Compound  System  Method  Remark  Hf 4f7/2 XPS peak position on a binding-energy scale zeroed at the adsorbate-free surface's vacuum level and calibrated with one measured line [eV]
silanol-terminated SiO₂ (α-cristobalite, (101) face) with 4.9 single ≡Si–OH sites per nm²  Hf atom (in Cl3HHfLaO2; bonded to O and 3 Cl, and to O of the surface) of the adsorbed product of the step La-O-H* + HfCl4 → La-O-HfCl3* + HCl (earlier: LaCp3 binds at O-H and loses Cp as CpH, then H2O replaces the grafted group's Cp with OH, releasing CpH (twice)), areal coverage of 0.61 per square nanometer  PBEsol ΔSCF on r2SCAN+rVV10 geometries  its lab check passed, but had no case like this; its calibration, in a metal, may not carry over; the product may have lower forms; less sure, as electrons probably drifted into a level that the hole pulls down; less sure for a transition metal in a compound  22.08
hydroxylated monoclinic HfO₂(1̄11) surface (2.3 terminal OH/nm², 2.3 bridging OH/nm²)  surface Hf atom (bonded to 6 O, and to Br of the adsorbate; 1.8 Å below the adsorbate-free surface's top heavy atom) beside the adsorbed product of the step O-H* + O-HfBr3* → (O)2HfBr2* + HBr (earlier: HfBr4 binds at O-H and loses Br as HBr), areal coverage of 0.76 per square nanometer  r2SCAN ΔSCF on r2SCAN+rVV10 geometries  its lab check passed, but had no case like this; its calibration, in a metal, may not carry over; the product may have lower forms; less sure for a transition metal in a compound  21.42
Si₃N₄ (amorphous, 4.3 NH₂ + 4.3 NH per nm²)  Hf atom (bonded to 4 N, and to N of the surface) of intact adsorbed Hf(NMe2)4, areal coverage of 0.86 per square nanometer  PBEsol ΔSCF on r2SCAN+rVV10 geometries  its lab check passed, but had no case like this; one small patch, and a learned potential made the glass; the surface is metastable, as it has a lower form; its calibration, in a metal, may not carry over; a bond of the surface opens; less sure for a transition metal in a compound  19.73